Computed values

According to r²SCAN, LaTaON2 in I212121 has an electronic permittivity of 9.37, a lowest optical vibration of -90 cm⁻¹, a highest vibration at Γ, with the longitudinal shift of 975 cm⁻¹, a largest principal refractive index of 3.16 and a largest principal Born charge of Ta of 9.78 e.
At the r²SCAN level, V4MoO13 in Pm shows an electronic permittivity of 5.20, a lowest optical vibration of -58 cm⁻¹, a highest vibration at Γ, with the longitudinal shift of 1093 cm⁻¹, a largest principal refractive index of 2.45 and a largest principal Born charge of V of 10.19 e.
At the r²SCAN level, NaSrBN2 in Aem2 shows an electronic permittivity of 3.54, a lowest optical vibration at Γ of 69 cm⁻¹, a highest vibration at Γ, with the longitudinal shift of 1796 cm⁻¹ and a mean frequency of the polar vibrations of 173 cm⁻¹.
At the r²SCAN level, Ag1 Bi1 Na2 in Cmcm, no. 63 shows an electronic permittivity of 12.84.
According to r²SCAN, Bi1 Cl1 O5 Te2 in P4/mmm, no. 123 has an electronic permittivity of 7.08.
According to r²SCAN, Li1 Se2 Tl1 in I-4m2, no. 119 has an electronic permittivity of 8.41.
At the r²SCAN level, As2 S2 Te1 in P2₁/c, no. 14 shows an electronic permittivity of 9.25.
According to HSE06, Ca2Si in Fm-3m has an electronic permittivity of 9.26, a lowest optical vibration at Γ of 195 cm⁻¹ and a highest vibration at Γ, with the longitudinal shift of 290 cm⁻¹.
At the r²SCAN level, F6 Hf1 Rb2 in Fm-3m, no. 225 shows an electronic permittivity of 1.99, a lowest optical vibration at Γ of -45 cm⁻¹ and a highest vibration at Γ, with the longitudinal shift of 595 cm⁻¹.
At the r²SCAN level, Ac2 Ge2 O9 Ti1 in I222, no. 23 shows an electronic permittivity of 4.15, a lowest optical vibration at Γ of 76 cm⁻¹, a highest vibration at Γ, with the longitudinal shift of 723 cm⁻¹ and a mean frequency of the polar vibrations of 176 cm⁻¹.
According to r²SCAN, P3 Pt2 S1 in P-1, no. 2 has an electronic permittivity of 14.01, a lowest optical vibration at Γ of 58 cm⁻¹, a highest vibration at Γ, with the longitudinal shift of 502 cm⁻¹ and a polar coupling factor 1/ε∞ − 1/ε0 of 0.0062.
According to r²SCAN, Li2 Mg1 Se2 in P-3m1, no. 164 has an electronic permittivity of 4.82.